BaVS2O8 [R-3], neutral sulfur vacancy (Vac_S), 36 atoms/cell
functional: DFT (r2SCAN)
net spin moment of the cell: 3 μB
largest spin moment on one atom: 0.802 μB

Nb7Rh [R-3m], neutral rhodium vacancy (V_Rh), 32-atom simulation cell, Nb-rich chemical potentials
functional: hybrid DFT (HSE06)
remark: doubtful: it includes the strain energy of another functional's geometry
formation energy: 2.98 eV

AuSnSbTe3 [P2_1/m], bromine replacing tellurium (Br_Te) (next to 3 Au, 1 Sb and 2 Sn), 1-in-12 replacement
functional: hybrid DFT (HSE06)
substitution energy: -0.10 eV

Hf6MnZn5 [Immm], (001) surface, 6.8 Å film
functional: HISS
remark: doubtful: it includes the strain energy of another functional's geometry
surface energy: 2.03 J/m2

Rh4CoNi4 [I4/mmm]
functional: DFT-PBEsol
remark: doubtful
density of states within about 0.2 eV of the Fermi level: 2.233 states/eV per atom
spin polarisation near the Fermi level: -7.21 %

Au5CuBi4, thin film exposing the (110) face, roughly 12 Å in thickness, outermost Bi sites occupied by Sb
functional: hybrid DFT (HSE06)
density of states within about 0.2 eV of the Fermi level: 0.421 states/eV per atom

La2Au6Al [P-3m1], neutral interstitial hydrogen atom (H_i), 27 atoms/cell
functional: hybrid DFT (HSE06)
density of states within about 0.4 eV of the Fermi level: 0.370 states/eV per atom

BaCaZnS3 [Cmcm], neutral Ca interstitial, 36-atom cell, from the pure elements
functional: rMS-RPBEl
remark: doubtful: it includes the strain energy of another functional's geometry
formation energy: 2.42 eV

VPd5 [Cmmm]
functional: MEAM (force field)
shear modulus (Hill average): 59.62 GPa
Young's modulus (Hill average): 163.6 GPa
Poisson's ratio (Hill average): 0.372
longitudinal speed of sound in a polycrystal: 5.136 km/s
transverse speed of sound in a polycrystal: 2.320 km/s
elastic Debye temperature: 318.9 K

YScAsTe [R3m], (11-20) surface, 4.0 Å film
functional: hybrid DFT (HSE06)
remark: doubtful: it includes the strain energy of another functional's geometry
surface energy: 0.93 J/m2

In2AlAs2Sb (010) [Cm], d_slab = 4.3 Å
functional: DFT (r2SCAN)
ionization energy: 5.37 eV

HfGeO4 [P4/nbm], (100) surface, 7.6 Å film
functional: hybrid DFT (HSE06)
ionization energy: 8.62 eV